According to HSE, a potassium dopant on a tin site in zinc orthostannate (Zn₂SnO₄) in No. 91 (remark: this charge state isn't settled) has a dNN(K–O) at q = +3 of 2.41 angstrom, an off-center displacement of K (charge state +3) of 2.05 angstrom, a dNN(K–O) at q = +2 of 2.49 angstrom, an off-center displacement of K (charge state +2) of 1.83 angstrom, a dNN(K–O) at q = +1 of 2.45 angstrom and an off-center displacement of K (charge state +1) of 1.71 angstrom. At the r²SCAN level, the nearest metal to an H on metal at an O vacancy holding one H (charge +1) in amorphous oxide of In and Ga in the atomic ratio 2:1 (remark: such values missed their lab check, which had only other elements; a learned potential made the glass; some sites include a lasting rearrangement of the glass) shows a ¹¹⁵In C_Q magnitude (mean of 10 In sites) of 164 MHz, a minimum magnitude of the ¹¹⁵In quadrupolar coupling constant C_Q over 10 In sites of 72 MHz, a largest absolute ¹¹⁵In quadrupole coupling constant C_Q among 10 sites where the atom is In of 291 MHz, a site-to-site variation in the absolute ¹¹⁵In quadrupole coupling constant C_Q (1σ, 10 indium sites) of 81 MHz, an average absolute quadrupolar coupling constant C_Q of In-115, 3 sites bonded to 4 O and 1 H of 247 MHz and an average absolute quadrupolar coupling constant C_Q of In-115, 5 sites bonded to 5 O and 1 H of 105 MHz. According to r2SCAN+rVV10//rev-vdW-DF2, the reaction MoF5(g) + 13/4 SiH2I2(g) → MoSi2(s) + 5/4 SiF4(g) + 13/2 HI(g) (remark: this method missed its lab check, putting depositions too far uphill) has an electronic energy change of the reaction, ΔE of -3.35 eV, a reaction free energy ΔG(T = 200 °C, pi = 1 bar for each gas) of -5.18 eV, a reaction free energy ΔG(T = 300 °C, pi = 1 bar for each gas) of -5.50 eV and a reaction free energy ΔG(T = 400 °C, pi = 1 bar for each gas) of -5.84 eV. At the PW6B95-D3(BJ)//ωB97X-D3(BJ) level, the gas-phase ligand exchange Rh(C2H4)2(acac) + SiH3N(CH3)2 → Rh(N(CH3)2)(C2H4)2 + SiH3OC(CH3)(CHC(CH3)(O)) (acac: acetylacetonate) (remark: not checked against measurements) shows a 298 K reaction enthalpy of 150.0 kJ mol⁻¹. According to HSE06 on r2SCAN+rVV10 geometries, AlN (wurtzite), Mg content 25% and V content 12.5% of cation sites (stress-free, single Al₃₀Mg₁₂V₆N₄₈ special quasirandom structure, lowest-barrier path found without constraints for polarization reversal in 48 formula units) (remark: not checked against measurements) has a ΔEsw (switching barrier) of 65.2 meV per formula unit. According to RPBE//rev-vdW-DF2, I elimination from adsorbed SiH₂I₂ to adsorbed SiH₂I on Si-terminated IrSi(011) (lattice axes b < a < c) carrying 8.9 Cl/nm² (1.57 nm² surface supercell) (remark: any barrier to entering the layer is left out; DFT didn't follow the whole path) has a transition-state energy relative to the gas-phase reactant of 2.44 eV. According to harmonic transition-state theory on rev-vdW-DF2, the reaction Ni(EtCp)2* → Ni(EtCp)* + (EtCp)* on Ni/Si-terminated NiSi(111) precovered with 1.3 (EtCp) per nm² (1.54 nm² cell) (remark: this method missed its lab check on clean surfaces' barriers; any barrier to entering the layer is left out; DFT didn't follow the whole path) has a log₁₀ of the reaction probability per gas-surface collision at 300 °C, without blocking by the layer of -1.8. At the LDA on r2SCAN+rVV10 geometries level, an antipolar Pbca ZrO₂ (011) slab in vacuum (3 cation layers) (Miller indices referred to a 10.1 × 5.3 × 5.1 Å cell, clean surface) (remark: not checked against measurements; the film left that phase as it relaxed, and what it became depends on the search) shows a slab energy in excess of the bulk crystal divided by the total area of both surfaces of 1.478 J m-2 and a ΔE vs. bulk monoclinic (P21/c) of 1159.0 meV per cation. At the HSE06 ΔSCF on r2SCAN geometries level, an O atom (neighbours Ga at 1.87 Å (which has 5 O), In at 2.22 Å (6 O), In at 2.24 Å (5 O), In at 2.28 Å (5 O); 2.54 Å from the defect) at interstitial H (charge -1; as H on metal; nearest metals In at 1.8 Å, Ga at 2.4 Å, Ga at 2.9 Å, In at 2.9 Å and Zn at 3.0 Å) in amorphous In-Ga-Zn oxide (In:Ga:Zn = 3:2:1) (remark: not checked against measurements; a learned potential made the glass; usually not the lowest form at this charge; without the cell's charged background, about 0.2 eV higher per unit of positive charge) shows an O 1s binding energy relative to the average for oxygen in the defect-free film of 0.20 eV. At the HSE level, a vanadium dopant on a germanium site in tetragonal germanium dioxide (charge 0, spin 1/2, about D2h symmetry, nucleus: Ge with 6 O at 1.87 to 1.91 Å, 3.44 Å from the atom with the most spin, mean of 4 alike) (remark: the isotropic part lacks core polarization) shows an isotropic ⁷³Ge hyperfine constant of -0.74 MHz and a ⁷³Ge anisotropic hf coupling A_aniso (A∥ = A_iso + 2A_aniso) of -0.06 MHz. According to ωB97M-V//r2SCAN+rVV10 with a CCSD(T) cluster correction, the reaction S-H* + Si2Cl6 → S-Si(SiCl3)Cl2* + HCl (first ligand exchange; SiCl3 = trichlorosilyl) on Ge(100)-(2×1), with one SH and one H on each dimer, and every SH on the same side of the row (1.28 nm² cell) (remark: not checked against measurements) has an energy of adsorption before reaction, with negative values for bound states of -0.48 eV, a reaction energy after desorption of the gaseous product, relative to the separated reactants of 0.08 eV, a ΔE_rxn from the separated reactants to the adsorbed products, prior to desorption of 0.10 eV and a desorption energy of the gaseous product of -0.02 eV. According to r²SCAN, rock salt ZnO with Al on 8.33% of the cation sites and compensating vacancies on 4.17% of the cation sites (stress-free, one quasi-random Zn42Al4O48 cell) has a lattice parameter a of 4.242 angstrom. At the rev-vdW-DF2 level, N(CH₃)₂(ads) → CH₃NCH₂(ads) + H(ads) on Ti₅Si₃(0001) with mixed Si/Ti termination (remark: this method missed its lab check; the program warned about an electronic state; the saddle has no imaginary mode on a rigid slab; the saddle is mainly another motion than the bond's breaking) shows an activation barrier relative to the adsorbed reactant of 0.78 eV. At the LAK on r2SCAN geometries level, a Zn atom (bonded to 4 O; to 5 O without the defect; 2.12 Å from the defect) at an O vacancy (charge 0; the missing O was bonded to 2 Ga and 1 Zn; nearest metals Ga at 1.4 Å, Ga at 1.5 Å, Zn at 2.1 Å, Zn at 3.1 Å and Ga at 3.1 Å) in amorphous oxide of Ga and Zn in the atomic ratio 2:1 (remark: such values missed their lab check; a learned potential made the glass) shows a ⁶⁷Zn C_Q of -20.5 MHz. According to HSE, the complex formed by antisite arsenic on the boron sublattice and a boron vacancy in cubic boron arsenide (lowest-energy configuration for each charge state) (remark: not checked against measurements) has a lowest principal elastic dipole moment at charge 0 (positive sign: defect expands the lattice) of 5.7 eV, a middle principal value of the elastic dipole tensor Pij at q = 0 (positive = expands the crystal) of 10.8 eV and an elastic dipole tensor, max. principal value (q = 0, > 0 for expansion) of 18.2 eV. At the binary-encounter-Bethe (BEB) theory on G0W0 levels//ωB97X-D3(BJ) level, gaseous WF5 (name: tungsten pentafluoride) (remark: not checked against measurements) shows an electron-impact TICS at 70 eV of 9.21 Å², an electron-impact TICS at 100 eV of 9.93 Å², an electron-impact TICS at 200 eV of 9.20 Å², an electron-impact TICS at 500 eV of 6.13 Å² and an electron-impact TICS at 1000 eV of 3.91 Å². According to RPBE ΔSCF on r2SCAN+rVV10 geometries, an N atom (bonded to 2 C and Si, and to Cu of the surface) of intact adsorbed SiMe3(NMe2) on pristine Cu(100) (areal coverage of 0.99 per square nanometer) (remark: its lab check passed, but had no case like this; the hole is probably overscreened in this small cell) has a N 1s core-level binding energy (CLBE, Fermi-level reference, aligned to one measured peak) of 399.28 eV. At the r2SCAN ΔSCF on r2SCAN+rVV10 geometries level, a C atom (in C5H5Mg; bonded to H, 2 C and Mg; one of 5 alike) of the adsorbed product of the step O-H* + MgCp2 → O-Mg(C5H5)* + CpH on hydroxylated anatase TiO₂ (001) facet with 4.7 singly coordinated OH groups per nm² (areal coverage of 0.78 per square nanometer) (remark: not checked against measurements; the real surface's full reconstruction is left out; the product may have lower forms) shows a C 1s binding energy shift relative to C bonded to H, 2 C and Mg in gas-phase MgCp2 of -1.29 eV, an initial-state part of the C 1s binding-energy shift relative to C bonded to H, 2 C and Mg in gas-phase MgCp2 of -0.34 eV and a final-state part of the C 1s XPS binding-energy shift relative to C bonded to H, 2 C and Mg in isolated MgCp2 of -0.95 eV. At the r2SCAN molecular dynamics level, one impact of a neutral 25 eV He atom on Si(100)-(2×1), with one Br on each dimer atom (incident along the normal, aimed at a point 0.1 Å from the highest Si atom, on a line that passes 0.77 Å from Br 2.1 Å above the top and 0.10 Å from Si at the top, slab at 0 K, depths below the host's highest atom, negative above it) (remark: one trajectory, not a mean) shows an E_kin of the slab at 144.7 fs of 3.17 eV. According to r²SCAN, Ge interstitial in a-Ni₅₀Zr₅₀ (largest-void insertion with ionic relaxation, mean of the per-site values) (remark: not checked against measurements; a learned potential made the glass) has a solution energy relative to bulk Ge of -0.96 eV. According to DD-r2SCAN, the complex formed by a native oxygen interstitial and a native oxygen interstitial in IGZO (InGaZnO₄) in No. 10 (ordered-cation model, N↑ − N↓ equivalent to 1 μB at q = +1 and 0 μB at q = 0) (remark: one charge is never the lowest (negative U); the pair isn't bound at some charges; one vibration describes it poorly; the carrier changes its orbital on the way; from an extrapolated curve; such barriers missed their lab check, and real ones can be far lower) has a classical barrier to hole trapping by the defect in charge state 0, from configuration-coordinate curves of 0.00 eV. According to PBEsol on r2SCAN geometries, a recoiling P atom in InP in F-43m (bonded to 4 In, 144-atom cell at 0 K, kicked along [-0.2 -1 -0.57], 29° from pointing at a bonded neighbour, on a line that passes 1.2 Å from the In atom 2.2 Å ahead, one trajectory after a recoil of 14.3 eV) (remark: not checked against measurements) has a total formation energy of the relaxed residual defects of 4.60 eV. At the r2SCAN+rVV10 level, initially bare GaN(10-10), after adsorbing 2.0 H per nm² (0.99 nm² cell) shows an initial-state mean Bader charge of the surface gallium atoms that go on to bond 1 added H of 1.55 e, a post-modification mean Bader charge of surface Ga bound to 1 added H of 1.51 e, an avg. Ga-N back bond length, surface before modification, intact bonds, surface Ga with 1 added H of 1.867 angstrom and a mean Ga–N back-bond length after modification, intact back bonds of surface Ga bonded to 1 added H of 1.972 angstrom. According to transition-state theory on HSE06-D3(BJ)//r2SCAN+rVV10, the reaction O-Mn(iPr-amd)* + H2S → O-Mn(SH)* + HiPr-amd (co-reactant's ligand exchange; following O-H* + Mn(iPr-amd)2 → O-Mn(iPr-amd)* + HiPr-amd; the grafted Mn is bonded to one O and one OH of the surface; iPr-amd = N,N'-diisopropylacetamidinato) on α-cristobalite SiO2(101) with 4.9 single silanols per nm² (1.63 nm² cell) (remark: r2SCAN+rVV10 missed its lab check on barriers; a barrierless path may exist; a lower path may exist; the products lie above the transition state) has a log10 of the number of barrier crossings per second per free site from the gas at 1 Torr, 100 °C of 4.9, a log10 of the number of barrier crossings per second per free site from the gas at 1 Torr, 200 °C of 4.3, a log10 of the number of barrier crossings per second per free site from the gas at 1 Torr, 300 °C of 3.9, a log10 of the number of barrier crossings per second per free site from the gas at 1 Torr, 400 °C of 3.7, a log10 k_ads→TS (k in s⁻¹) at 100 °C of 9.8 and a log10 k_ads→TS (k in s⁻¹) at 200 °C of 10.3.